Simulation summary

With DFT (r2SCAN), we obtain for an In₂BAs₃(100) slab (Imm2, #44) (9.8 Å thin film) an E_surf of 0.41 J m⁻².
Calculations on a WC-type niobium(III) nitride(11-20) slab (P-6m2, #187) (7.4 Å thin film) with DFT-PBE yield an E_surf of 2.84 J m⁻².
Experimentally, the (110) surface of GaP (F-43m) has a surface energy of 1.9 J/m² (zinc-blende, (110) face). With SevenNet-0 (machine-learned potential), we obtain for a zinc-blende gallium monophosphide(110) slab (7.8 Å thin film) an E_surf of 0.69 J m⁻².
Calculations on an ordered MoAs₀.₅P₀.₅(100) slab (Pmn2₁, #31) (8.2 Å thin film) with DFT-PBEsol yield an E_surf of 2.08 J m⁻².
Calculations on a Hg₂AsI(11-20) slab (R3m, #160) (4.5 Å thin film) with DFT-PBE (remark: doubtful: it includes the strain energy of another functional's geometry) yield an E_surf of 0.13 J m⁻².
Calculations on a Zr₂Ti₂VN₅(010) slab (Imm2, #44) (6.5 Å thin film) with DFT (LDA) (remark: doubtful: it includes the strain energy of another functional's geometry) yield an E_surf of 1.69 J m⁻².
With PW91, we obtain for a TiCd(100) slab (P4/nmm, #129) (8.6 Å thin film) (remark: doubtful: it includes the strain energy of another functional's geometry) an E_surf of 1.09 J m⁻².
Calculations on the (110) surface of Ca3CdO4 (P4/mmm) (4.8 Å film) with DFT-PBE (remark: doubtful: it includes the strain energy of another functional's geometry) yield an E_surf of 0.68 J m⁻².
Calculations on a phenacite-type trigermanium tetranitride(0001) slab (7.8 Å thin film) with PET-OMAD-S+D3(BJ) (machine-learned potential) yield an E_surf of 2.41 J m⁻².
With DFT-PBEsol, we obtain for a β-tritin tetranitride(0001) slab (P6₃/m, #176) (3.4 Å thin film) an E_surf of 0.90 J m⁻².
Calculations on the (010) surface of GaAl2P3 (Imm2) (17.4 Å film) with PBE+D3(BJ) (remark: doubtful: it includes the strain energy of another functional's geometry) yield an E_surf of 1.20 J m⁻².
Calculations on an yttrium oxyselenide(11-20) slab (P-3m1, #164) (5.8 Å thin film) with DFT-PBE yield an E_surf of 1.02 J m⁻².
With DFT-PBEsol, we obtain for an AlB₂N₃(100) slab (I-4m2, #119) (5.4 Å thin film) an E_surf of 0.95 J m⁻².
As measured, Ni (Fm-3m) has a mean surface energy of 1.94 J/m² (at melting point, in vacuum, zero creep). Calculations on a hexagonal close-packed nickel(0001) slab (8.0 Å thin film) with PET-OMat-S (machine-learned potential) yield an E_surf of 1.96 J m⁻².
Calculations on a NiRu(101) slab (P4/mmm, #123) (4.2 Å thin film) with AM05 (remark: doubtful: it includes the strain energy of another functional's geometry) yield an E_surf of 2.47 J m⁻².
With MACE-MPA-0 (machine-learned potential), we obtain for a NaPb(110) slab (P4/mmm, #123) (7.1 Å thin film) an E_surf of 0.32 J m⁻².
Calculations on the (10-10) surface of PdTe2 (P-3m1) (7.0 Å film) with optB88-vdW (remark: doubtful: it includes the strain energy of another functional's geometry) yield an E_surf of 0.48 J m⁻².
With PET-OMat-S (machine-learned potential), we obtain for the (100) surface of YMn2GeC (Cmcm) (7.4 Å film) an E_surf of 1.74 J m⁻².
With optB86b-vdW, we obtain for the (100) surface of TiMo (Cmmm) (9.5 Å film) (remark: doubtful: it includes the strain energy of another functional's geometry) an E_surf of 2.78 J m⁻².
Calculations on a gallium(III) antimonide-I(110) slab (11.0 Å thin film) with revPBE (remark: doubtful: it includes the strain energy of another functional's geometry) yield an E_surf of 0.40 J m⁻².
Calculations on a LiAuSn(10-10) slab (P6₃/mmc, #194) (8.2 Å thin film) with PET-OMAD-S (machine-learned potential) yield an E_surf of 1.05 J m⁻².
With DFT-PBEsol, we obtain for the (100) surface of ε-Cu3Sn (Pmmn) (4.3 Å film) an E_surf of 1.09 J m⁻².
Measurements on ZrO2 (tetragonal, P42/nmc) find a mean surface energy of 0.9 J/m² (powder, nanostructure, surface enthalpy, nanocrystalline, area from XRD crystallite size, oxide melt solution calorimetry). With DFT-PBEsol, we obtain for the (100) surface of ZrO2 (P42/nmc) (5.4 Å film) (remark: doubtful: it includes the strain energy of another functional's geometry) an E_surf of 1.77 J m⁻².
Calculations on a β-iron monoboride(001) slab (8.0 Å thin film) with PET-OMat-S (machine-learned potential) yield an E_surf of 2.84 J m⁻².